DFT results

Crystal, Method, Shortest Au-Au distance [Å]
Σ17(410)[001] STGB in fcc Au, r2SCAN, 2.70